With r2SCAN, we obtain for Mg3Pt2Al4 (space group C2/m) a volume per atom of 16.9 Å3/atom.
With r2SCAN, we obtain for CdPb₄Se₂Te₃ (space group R3m, #160) a volume per atom of 31.2 Å3/atom.